DFT results

According to EAM (force field), AgAl (Pm) (+1.5% biaxial strain in the (001) plane) has a ΔE vs. the undeformed cell of 2.087 meV per atom and a half-trace of the in-plane stress tensor (compression negative) of 1.265 GPa.